Simulation summary

CoTaO4 (cobalt tantalum oxide) [P2/c, #13] by r2SCAN+U -> 3d-projected electron count per Co site in the occupied bands 7.1, mean energy of the filled cobalt 3d states measured from the valence band edge -2.52 eV, 5d-projected electron count per Ta site in the occupied bands 2.3, mean energy of the filled tantalum 5d states measured from the valence band edge -4.48 eV, 2p-projected electron count per O site in the occupied bands 4.9, mean energy of the filled oxygen 2p states measured from the valence band edge -3.39 eV